Calculated properties

* Al2O3-covered Al0.25Ga0.75N(0001), N atom (bonded to 1 Al at 1.89 Å and 2 Ga at 1.95 Å; 3.2 Å from the defect's centre; 1.3 Å into the Al0.25Ga0.75N from the interface at the N face (000-1) of Al0.25Ga0.75N) at an N dangling bond (backed by three Al) (charge +1; spin moment 2 μB; 1.3 Å into the Al0.25Ga0.75N from the interface at the N face (000-1) of Al0.25Ga0.75N) in a stack: HSE06 (remark: one small model of the interface; the glass has partly ordered) IAO atomic charge of nitrogen in the electronic ground state -0.63 e
* a-Al2O3 on a-InGaZnO4, added N atom (bonded to 1 Ga at 1.87 Å, 1 Al at 1.98 Å and 2 In at 2.09 to 2.20 Å; 0.6 Å into the amorphous InGaZnO4 from the interface) at an O vacancy with 2 N in place of 2 O beside it (charge +2; 0.8 Å into the amorphous InGaZnO4 from the interface) in a stack: HSE06 (remark: one small model of the interface; includes a wider rearrangement of the stack) IAO atomic charge of nitrogen in the electronic ground state -0.99 e
* coherently strained Al0.25Ga0.75N on GaN(0001), N atom (bonded to 4 Ga at 1.92 to 1.97 Å; 3.2 Å from the defect's centre; 4.2 Å into the GaN from the interface at the Ga face (0001) of GaN) at an N vacancy (charge -1; 4.2 Å into the GaN from the interface at the Ga face (0001) of GaN) in a stack: HSE06 (remark: one small model of the interface; the alloy is an ordered stand-in) IAO atomic charge of nitrogen in the electronic ground state -0.85 e
* Si3N4/GaN system (polar GaN orientations), N atom (bonded to 1 H at 1.02 Å and 2 Si at 1.69 to 1.72 Å; 2.8 Å from the defect's centre; 2.8 Å into the amorphous Si3N4 from the interface at the Ga face (0001) of GaN) at an N dangling bond (backed by two Si and one Ga) (charge -1; 1.1 Å into the amorphous Si3N4 from the interface at the Ga face (0001) of GaN) in a stack: HSE06 (remark: one small model of the interface) IAO atomic charge of nitrogen in the electronic ground state -1.00 e